AlN (wurtzite), La content 16.7% of cation sites, (0001) film, +3% biaxial strain, one Al40La8N48 SQS; r2SCAN+rVV10 (remark: this method missed its lab check); in-plane optical dielectric constant (perpendicular to c) 5.18; ε_∞ parallel to c 5.23